First-principles data

Within PBEsol, Pb2Ni2Sr [No. 139] (remark: without LO-TO splitting) is found to have a highest-frequency Γ mode without LO–TO splitting of 203 cm-1.

Ru3Ge [No. 225] was studied in r2SCAN (remark: doubtful; without LO-TO splitting), where its highest-frequency Γ mode without LO–TO splitting equals 185 cm-1.

Within r2SCAN, Hf2MnCo3 [R-3m] (remark: doubtful; without LO-TO splitting) is found to have a highest-frequency Γ mode without LO–TO splitting of 342 cm-1.

Within MACE-MPA-0 (machine-learned potential), CdHgAgSiS4 [No. 82] (remark: doubtful: it relaxed to a cell whose proportions differ from the given one's by over 8%; without LO-TO splitting) is found to have a highest-frequency Γ mode without LO–TO splitting of 425 cm-1.

Li2BrI [No. 123] was studied in PBEsol (remark: without LO-TO splitting), where its highest-frequency Γ mode without LO–TO splitting equals 274 cm-1.

Within PET-OMAD-S (machine-learned potential), Zn6HgCdTe8 [No. 8] (remark: without LO-TO splitting) is found to have a highest-frequency Γ mode without LO–TO splitting of 192 cm-1.

CuGePS [R3m] was studied in HSE06 (remark: without LO-TO splitting), where its highest-frequency Γ mode without LO–TO splitting equals 426 cm-1.

Pb2In2KCs [No. 99] was studied in PET-MAD-S 1.6 (machine-learned potential) (remark: without LO-TO splitting), where its highest-frequency Γ mode without LO–TO splitting equals 134 cm-1.